Calculated properties

harmonic transition-state theory on optB88-vdW//rev-vdW-DF2 gives the CCHCHCCHCC* fragmentation step giving CCHCHC* + CHCC* on an Mo(110) slab (remark: the same calculation in rev-vdW-DF2 missed its lab check on barriers) a log10 of the forward rate constant in s⁻¹ (200 °C) of 1.8, a log10 of the forward rate constant in s⁻¹ (300 °C) of 3.9, a log10 of the forward rate constant in s⁻¹ (400 °C) of 5.3 and a log10 of the backward rate constant in s⁻¹ (300 °C, per site at unit coverages) of 1.9.
RPBE + defect scattering theory gives interstitial fluorine in RuAl in Pm-3m, cubic (remark: not checked against measurements; may not be converged with the cell's size) a residual resistivity in the dilute limit of 13.0 μΩ cm per at.%.
r2SCAN ΔSCF on r2SCAN+rVV10 geometries predicts that an O atom (in Cl2HMoO2; bonded to Mo) of reacted MoO2Cl2 (split into Cl2MoO (on H and Si) and O (on Si)) on H-terminated Si(111) (one H per top-layer Si atom) (coverage 0.87 per nm²) (remark: not checked against measurements; other products may be lower; less sure, as electrons probably drifted into a level that the hole pulls down) has a core-level O 1s binding-energy shift (relative to O bonded to Mo in gaseous MoO2Cl2) of -2.70 eV and a final-state (screening) part of the O 1s shift (relative to O bonded to Mo in gaseous MoO2Cl2) of -2.02 eV.
LAK on r2SCAN geometries gives an O atom (bonded to 2 In and 2 Zn; 3.59 Å from the defect) at interstitial H (charge -1; as a hydroxyl; nearest metals Zn at 2.6 Å, In at 2.7 Å, In at 2.7 Å, In at 2.8 Å and Zn at 3.0 Å) in amorphous 2:1:2 indium-gallium-zinc oxide (remark: such values missed their lab check; a learned potential made the glass; metals trap two of the electrons, and in HSE06 such forms are almost never as stable as charge +1; includes a lasting rearrangement of the glass) a quadrupole coupling C_Q of ¹⁷O of -2.22 MHz.
ωB97M(2)//PBE0-D3(BJ) predicts that the gas-phase reaction SiH3I → SiH2I + H (remark: not checked against measurements) has a reaction enthalpy at 298 K of 377.7 kJ/mol.
r2SCAN-D4//ωB97X-D3(BJ) gives gaseous FeI3 (name: iron triiodide) (remark: not checked against measurements; probably a little low, as the bonds to iodine come out too short) a vertical electron affinity of 3.43 eV and an anion vertical detachment energy of 3.68 eV.
LAK ΔSCF on r2SCAN geometries gives a Zn atom (neighbours O at 1.89, 1.94, 2.02 and 2.06 Å; nearest metal In at 3.06 Å) in low-density non-crystalline InGaZnO4 (mass density 5.53 g/cm³) (defect-free, quenched sample 4) (remark: not checked against measurements; a learned potential made the glass) a core-level Zn 2p binding-energy shift (relative to its element's mean in the defect-free film) of 0.04 eV.
vdW-DF2 predicts that Ti(0001) with adsorbed O3 and no other surface species or termination layer (coverage 0.84 per nm², reacted: split into 3 × O (on Ti), 2 O-O bonds opened) has a shortest bond from adsorbate O to surface Ti of 1.95 Å.
r2SCAN+rVV10//rev-vdW-DF2 predicts that Ir(cyclo-CCHCHCHCH)(CH2CHCHCH2)* → Ir(CH2CHCHCH2)* + cyclo-CCHCHCHCH* on Ir(111) (remark: the same calculation in rev-vdW-DF2 missed its lab check; the saddle has no imaginary mode on a rigid slab) has an activation barrier from the adsorbed reactant of 1.32 eV.
r2SCAN-D4//ωB97X-D3(BJ) predicts that the metathesis reaction AlH(CH3)2 + Si2H6 → AlH2(CH3) + CH3SiH2SiH3 in the gas phase (remark: not checked against measurements) has an activation enthalpy at 298 K (from separated reactants, singlet path) of 74.0 kJ/mol.
r2SCAN+rVV10 gives CHF3 adsorbed on chlorinated rutile TiO2(110), with 2.6 terminal Cl and 2.6 bridging Cl per nm² (coverage 0.87 per nm², intact) a deformation energy of the surface of 0.06 eV, a deformation energy of the adsorbate of 0.04 eV, an interaction energy of the deformed adsorbate and surface of -0.78 eV, a nonlocal dispersion term of the adsorption energy of -0.29 eV, a zero-point energy change on adsorption of 0.03 eV and a highest harmonic wavenumber of the adsorbate of 3149 cm-1.
PBEsol gives Si_Mo-V_Mo pair in Mo3Si in Pm-3n, cubic (remark: the same calculation in r2SCAN missed its lab check on diffusion in compounds) a migration barrier of 1.66 eV and an activation energy of diffusion, formation plus migration (stoichiometric crystal at 300 °C) of 5.47 eV.
r2SCAN + T-matrix and Boltzmann transport gives a gadolinium-for-gallium substitution in hexagonal GaN (neutral, 1e20 defects/cm³, averaged over directions) (remark: this method missed its lab check) a reduction of the lattice thermal conductivity at 300 K of 60 % and an added thermal resistivity at 300 K of 6.2 m K/kW.
RPBE on r2SCAN geometries gives tungsten on an aluminum site at an antiphase domain boundary lying on (110) in RhAl in Pm-3m, cubic (with a shift of 1/2[1-11], after sliding sideways from the ideal structure) (remark: not checked against measurements) a segregation energy (on the site nearest the fault plane, negative if bound) of -1.194 eV.
PBEsol gives Ti substituting for Al at the Σ5 (310)[001] symmetric tilt grain boundary in CsCl-type IrAl (one solute atom per 0.85 nm²) (remark: not checked against measurements) a Rice-Wang change in the work of separation per solute atom (negative if embrittling) (solute at its most stable site on either fracture surface) of -0.12 eV.
B2GP-PLYP-D3(BJ)//ωB97X-D3(BJ) predicts that the gas-phase ion-pair formation e⁻ + SnH2Et → SnHEt⁺ + H⁻ + e⁻ (remark: not checked against measurements) has a thermochemical threshold energy at 0 K of 9.25 eV.
harmonic transition-state theory on optB88-vdW//rev-vdW-DF2 predicts that the elementary step SiF3* + * → SiF2* + F* on C54-TiSi2(111) with Si termination (remark: the same calculation in rev-vdW-DF2 missed its lab check on barriers) has a log10 of the forward rate constant in s⁻¹ (200 °C) of 7.6, a log10 of the forward rate constant in s⁻¹ (300 °C) of 8.5, a log10 of the forward rate constant in s⁻¹ (400 °C) of 9.1 and a log10 of the backward rate constant in s⁻¹ (300 °C, per site at unit coverages) of 12.5.
rev-vdW-DF2 gives CH3N(CH3)CH2C(CH2)O* on the Ni-terminated δ-Ni2Si(100) surface (axes b < a < c) a net Bader charge on the adsorbate of -0.82 e, a work function change on adsorption (one adsorbate per 1.05 nm²) of -1.02 eV and a highest harmonic wavenumber of the adsorbate of 3123 cm-1.
ωB97M-V//ωB97X-D3(BJ) gives gaseous ZnF2 (name: zinc difluoride) a F 2p share of the orbital emptied by vertical ionization of 91 %, a Zn 3d share of the orbital emptied by vertical ionization of 8 % and a root-mean-square radius of the orbital emptied by vertical ionization of 1.8 Å.
ωB97M-V//ωB97X-D3(BJ) gives gaseous SiH3(NiPr2) (name: (diisopropylamino)silane (DIPAS)) a change in the cation's energy on relaxing from the neutral's geometry of -0.38 eV.
r2SCAN-D4//ωB97X-D3(BJ) gives the reactant complex of the gas-phase reaction Hf(N(CH3)2)3Cp + Si(NH2)4 → Hf(NHSi(NH2)3)(N(CH3)2)3 + CpH (singlet; second reactant: a molecular model of an amino group; surface modeled: silicon nitride) (remark: not checked against measurements) an enthalpy at 298 K relative to the separated reactants of -25.8 kJ/mol.
r2SCAN + harmonic transition-state theory predicts that a Si dangling bond (backed by three Si, a centre of the Pb family) near the interface of Si4O5N2 on (001) silicon (0.9 Å into the Si from interface 1, total charge 0, reaction: Si-H + HF → Si-F + H2) (remark: one path at one site in one model; the reactants have a lower arrangement; only H's modes are counted; no tunnelling; not checked against measurements) has a kinetic isotope effect on the forward rate, hydrogen over deuterium (at 125 °C) of 2.0 and a kinetic isotope effect on the forward rate, hydrogen over deuterium (at 400 °C) of 1.6.
harmonic transition-state theory on r2SCAN+rVV10//rev-vdW-DF2 predicts that the reaction CH2N* → HCN* + H* on Ru(10-15) (remark: the same calculation in rev-vdW-DF2 missed its lab check on barriers) has a log10 of the forward rate constant in s⁻¹ (200 °C) of 11.3, a log10 of the forward rate constant in s⁻¹ (300 °C) of 11.6, a log10 of the forward rate constant in s⁻¹ (400 °C) of 11.8 and a log10 of the backward rate constant in s⁻¹ (300 °C, per site at unit coverages) of 5.8.
r2SCAN+rVV10 predicts that interstitial chlorine in ordered GeSe0.75S0.25 in P-1, triclinic (an ordered alloy) has a distance from the Cl atom to its nearest neighbour, Ge (charge +1) of 2.14 Å and a distance from the Cl atom to its nearest neighbour, Ge (charge -1) of 2.26 Å.
B3LYP-D4/C-PCM gives the transition state in the aqueous oxidation of the Ge-Sn bond of GeH2(OH)-SnH3 (a cluster model of GeSn) by peracetic acid (3 further explicit waters, etchant at 1 mol/L, one-step oxidation; at this point: Ge-O forms, Sn-O forms, Ge-Sn breaks and O-O breaks) a Ge-Sn distance (bond to the leaving group) of 2.761 Å, a magnitude of the imaginary frequency of 538 cm-1, a Ge-O distance (forming bond) of 2.406 Å and an angle between the forming bond and the bond to the leaving group of 59 degrees.
r2SCAN+rVV10 predicts that the etch step (*Ge)(*GeH)2GeH + HCl(g) → (*Ge)(*GeH)2GeCl + H2(g) (HCl replacing H) on Ge(110), with one H on each top Ge atom (1.36 nm² cell) has a change in the cell's outward dipole (at the transition state, from the surface before the step) of -0.47 e Å, a Hirshfeld charge of the reacting Ge atom (at the transition state) of 0.16 e, a Hirshfeld charge of the reacting Cl atom (at the transition state) of -0.27 e and a change in the cell's outward dipole (after the step, with any gaseous product gone, from the surface before the step) of -0.17 e Å.
HSE06 (partly with r2SCAN force constants) + T-matrix and Boltzmann transport gives W on C's site in C in Fd-3m (charge +1, 1 unpaired electron, no free-carrier scattering) (remark: the same calculation in r2SCAN missed its lab check on dopants that give free carriers; leaves out scattering by the defect's spin or reorientation; rough, as its electronic state depends on the k-points; the force constants are rough) a lattice thermal conductivity at 300 K (1e17 defects/cm³) of 2560 W/(m K), a lattice thermal conductivity at 300 K (1e18 defects/cm³) of 2270 W/(m K), a lattice thermal conductivity at 300 K (1e19 defects/cm³) of 1330 W/(m K) and a lattice thermal conductivity at 300 K (1e20 defects/cm³) of 349 W/(m K).
B2GP-PLYP-D3(BJ)//ωB97X-D3(BJ) gives gas-phase negative ion formation via e⁻ + PbBr2 → PbBr + Br⁻ (remark: not checked against measurements) a thermochemical threshold energy at 0 K of -0.31 eV.
r2SCAN-D4//ωB97X-D3(BJ) gives gaseous MnO2Cl (name: chlorodioxomanganese) (remark: not checked against measurements; a ground state's spin is unsure) a vertical electron affinity of 2.66 eV and an anion vertical detachment energy of 3.21 eV.
rev-vdW-DF2//r2SCAN+rVV10 gives the reaction Si* + F* + Al(CH3)3(g) → Si(CH3)* + AlF(CH3)2(g) at a top Si atom (originally bonded to 3 O and 1 F) on amorphous SiO2 with 4.1 F per nm² (1.45 nm² cell) (remark: not checked against measurements; one patch of a glass that a learned potential made) a reaction energy of the ligand's uptake of -0.77 eV.
r2SCAN predicts that GaAs in F-43m, cubic (in tension along [210], other stresses relaxed) (remark: on a k-mesh that may miss the band edges) has a calculated band gap (at 12.5% tensile strain) of 0.22 eV, a calculated band gap (at 15% tensile strain) of 0.00 eV, a calculated band gap (at 17.5% tensile strain) of 0.00 eV, a calculated band gap (at 20% tensile strain) of 0.00 eV, a calculated band gap (at 22.5% tensile strain) of 0.00 eV and a calculated band gap (at 25% tensile strain) of 0.00 eV.
RPBE on r2SCAN+rVV10 geometries predicts that one Hf atom on free-standing monolayer 1T-PtS2 with one S vacancy in the upper face (remark: not checked against measurements; a trap on the path costs more to leave; from below, a trap on the path costs more to leave; assumes that the spin changes freely) has a barrier to pass through the sheet from where it lands (from above) of 2.32 eV and a barrier to pass through the sheet from where it lands (from below) of 0.16 eV.